## cubic Ta (Im-3m), random substitution of tantalum by tungsten, 6.0 for every 100 atomic sites of the perfect crystal
DFT-PBEsol results
typical distance from W to the nearest W: 3.55 Å
typical distance from W to the nearest Ta: 2.77 Å
typical distance from Ta to the nearest Ta: 2.82 Å